Simulation summary

At the DFT (r2SCAN) level, B-decorated Σ3 (112)[1-10] coherent twin boundary of bcc Mo (1.37 solute atoms per nm²) (remark: this method missed its lab check) shows a lowest segregation energy E_seg,min with respect to the most stable solute site in bulk Mo (negative if bound) of -1.32 eV.
At the RPBE level, B solute at the (10-12)[1-210] symmetrical tilt grain boundary in hcp Ru (one solute atom per 0.69 nm²) (remark: the same calculation in r2SCAN missed its lab check) shows an impurity segregation energy at the preferred site with respect to an interstitial position in bulk Ru (negative = exothermic) of -0.86 eV.